Computed values

## La2Rh3Pt in R-3m
DFT-PBEsol results
density of states within about 0.2 eV of the Fermi level: 0.570 states/eV per atom
shear modulus (Hill average): 55.75 GPa
Young's modulus (Hill average): 149.7 GPa
elastic constant C11: 240.0 GPa
elastic constant C12: 118.7 GPa
elastic constant C13: 111.5 GPa

## SnGe in P63mc, +1% uniaxial strain along [0001]
DFT (r2SCAN) results
density of states within about 0.2 eV of the Fermi level: 0.016 states/eV per atom
energy relative to the unstrained cell: 0.884 meV/atom
uniaxial stress, positive in tension: 1.174 GPa

## Be₅Ti in P6/mmm, hexagonal, fixed Be₅Hf cell
DFT (r2SCAN) results
density of states within about 0.2 eV of the Fermi level: 0.318 states/eV per atom
Drude plasma energy (mean over directions): 3.267 eV
Drude plasma energy (in the basal plane): 3.231 eV
Drude plasma energy (along c): 3.337 eV
resistivity times mean free path, ρλ (mean over directions): 18.05 10⁻¹⁶ Ω m²
resistivity times mean free path, ρλ (in the basal plane): 17.02 10⁻¹⁶ Ω m²

## TaW2Nb in Pm, on the lattice of TaW2Mo
MS-B86bl results
density of states within about 0.2 eV of the Fermi level: 0.662 states/eV per atom
mean Fermi velocity: 6.194 10⁵ m/s

## Rh₂PtCu₃ in Amm2, orthorhombic
DFT-PBEsol results
density of states within about 0.2 eV of the Fermi level: 1.168 states/eV per atom
shear modulus (Hill average): 79.30 GPa
Young's modulus (Hill average): 212.7 GPa
Poisson's ratio (Hill average): 0.341
longitudinal speed of sound in a polycrystal: 5.070 km/s
transverse speed of sound in a polycrystal: 2.491 km/s

## HfAuCu₄ in F-43m, cubic, +2% isotropic strain within the (001) plane
optB88-vdW results
density of states within about 0.2 eV of the Fermi level: 0.511 states/eV per atom

## GaAl₃N₃As in Cm, monoclinic, at p = 8 GPa
LAK results
density of states within about 0.2 eV of the Fermi level: 0.047 states/eV per atom

## CoPtGeSi in Pmc2₁, orthorhombic
hybrid DFT (HSE06) results
density of states within about 0.2 eV of the Fermi level: 0.115 states/eV per atom